DFT results

| crystal | space group | system | lab value | functional | calculated Eg [eV] |
|---|---|---|---|---|---|
| InGa2TiP4 | P-42m | on the lattice of InGa2AlP4 | - | r2SCAN | 0.00 |
| ZnHg₃Te₄ | P-43m, No. 215 | - | - | HSE06 | 0.42 |
| Na₄TeO₅ | I4, No. 79 | - | - | HSE06 | 3.49 |
| La₄Bi₃Te | P2/c, No. 13 | +0.5% isotropic strain within the (100) plane | - | HISS | 0.00 |
| MnFe₆Ge₆ | P6/mmm, No. 191 | +1% [11-20] uniaxial strain | - | PBEsol | 0.00 |
| AgAlS2 | P-4m2 | - | AgAlS2 (chalcopyrite, I-42d): band gap 3.13 eV | PBEsol+D3(BJ) | 1.42 |
| Y4C3 | I-43d | at 4.5 GPa | - | HSE06 | 0.98 |
| L10 NiFe | - | - | - | HSE06 | 0.00 |
| Ba₅Bi₂OTe | P4/mmm, No. 123 | - | - | LDA | 0.37 |
| Sr₃As₂ | Immm, No. 71 | - | - | HSE06 | 0.61 |
| Fe₂CoAl₂Ga₂ | Fmmm, No. 69 | -3% isotropic strain within the (001) plane | - | r2SCAN | 0.00 |
| TiCu3 | Pm-3m | on the lattice of TiPd3 | - | HSE06 | 0.00 |
| MoW₂S₈ | P-3m1, No. 164 | - | - | HSE06+D3(BJ) | 0.00 |
| Co3Ni7 | Amm2 | -1% uniaxial strain along [100] | - | r2SCAN | 0.00 |
| AuNi₂In₂ | I4mm, No. 107 | - | - | PBEsol | 0.00 |
| Sb₃AsSeS₂ | Cm, No. 8 | - | - | HSE06 | 0.00 |